Calculated properties

c-silicon, S-N pair (S<sub>Si</sub>–N<sub>i</sub>), ground-state configuration in each charge state / r²SCAN / relaxation volume of the defect with charge +1, electron chemical potential at the VBM: 10.7 Å^3 / relaxation volume for q = +1, E<sub>F</sub> at the CBM: 7.9 Å^3 / biaxial strain coefficient of the defect formation energy ((001) plane, tensile positive), lowest value over all orientations, charge state +1, Fermi energy at the valence-band edge: -122 meV/% / upper bound over defect orientations of the formation energy change per unit tensile biaxial strain in the (001) plane, charge +1, Fermi level at VBM: -3 meV/% / strain derivative of the defect formation energy for uniaxial stress along [110] (tensile strain positive), charge state +1, E<sub>F</sub> at the VBM, minimum over defect orientations: -130 meV/% / max. dE_f/dε over orientations (uniaxial stress ∥ [110], tensile ε > 0, q = +1, E<sub>F</sub> = E<sub>VBM</sub>): 30 meV/%
gaseous SbCl3(py), name: trichloro(pyridine)antimony / binary-encounter-Bethe (BEB) theory on G0W0 levels//ωB97X-D3(BJ) (remark: not checked against measurements) / electron kinetic energy at the ionisation cross-section peak (E<sub>peak</sub>): 68 eV